thermal ALD of Ti5Si3 on Si/Ti-terminated Ti5Si3(0001) from Ti(CH3)2Cp2, then SiH4, then H2, doses: 10 Pa for 2 s then 100 Pa for 10 s then 100 Pa for 10 s, with 5 s purges / a mean-field microkinetic model on rev-vdW-DF2 (worse than guessing on published processes) (remark: this model missed its lab check; the model has no sink for the precursor's carbon, so any that stays limits growth; saturation is unsure, as dense layers rebuild the surface; no growth of Ti5Si3; that may be false, as this functional puts deposition too far uphill) / net Si GPC at 200 °C 0.0058 atoms/nm² / net Ti GPC at 200 °C 0.00 atoms/nm²